Simulation summary

bcc Mo(100) roughened by 0.25 monolayer of its own atoms on random lattice sites (mean of 2 realizations, slab cross-section 159 Å²) was studied in PBEsol + Boltzmann transport (remark: the same calculation in r2SCAN missed its lab check; the bare face reconstructs in this cell), where its drift-momentum loss fraction 1 − p on electron scattering (specular = 0) equals 0.791 and its (ρ − ρ_bulk)·d per surface of a thick film equals 9.69 μΩ cm nm. Within r²SCAN + Boltzmann transport, fcc Ir(110) slab with one N adsorbate atom per surface supercell (slab cell with in-plane area A = 125 Å^2) (remark: this method missed its lab check) is found to have a drift-momentum loss fraction 1 − p on electron scattering (specular = 0) of 0.573, a surface-scattering contribution to the resistivity–thickness product per surface, thick-film limit, averaged over current directions of 4.00 μΩ cm nm, an excess resistivity × film thickness per surface, thick-film limit, for current flow along [1-10] of 3.10 μΩ cm nm, an excess resistivity × film thickness per surface, thick-film limit, for current flow along [001] of 4.90 μΩ cm nm, a σ_diff per defect of 12.0 Å² and a Δ(ρt) relative to the clean surface, per defect per nm² of 0.84 μΩ cm nm. fcc Cu(100) with one surface Cu vacancy per cell (102 Å² surface cell) was studied in LAK + Boltzmann transport (remark: the same calculation in r2SCAN missed its lab check), where its drift-momentum loss fraction 1 − p on electron scattering (specular = 0) equals 0.178, its (ρ − ρ_bulk)·d per surface of a thick film equals 2.03 μΩ cm nm, its σ_diff per defect equals 17.4 Å² and its Δ(ρt) relative to the clean surface, per defect per nm² equals 1.99 μΩ cm nm. fcc-Rh(100) with post-deposition-annealed H, 7.8 atoms/nm² placed at random (mean of 2 realizations, slab cross-section 116 Å²) was studied in r²SCAN + Boltzmann transport (remark: this method missed its lab check), where its drift-momentum loss fraction 1 − p on electron scattering (specular = 0) equals 0.475 and its (ρ − ρ_bulk)·d per surface of a thick film equals 3.17 μΩ cm nm.